Crystal; Symmetry; System; Method; Result
Cr5 W2; No. 12; -; SevenNet-0 (machine-learned potential); bulk elastic modulus 220 GPa
Sn4S5Se3; P3m1; Sb substituting for Sn (site 2 of 4), 1 in 12; PET-MAD-S 1.6+D3(BJ) (machine-learned potential); ΔE_sub 1.16 eV
InAlO3; R32; -; PBE; volume per atom 11.0 A^3/atom
Ge1 Mg1 N2; No. 160; -; PET-MAD-S 1.6 (machine-learned potential); volume per atom 11.9 A^3/atom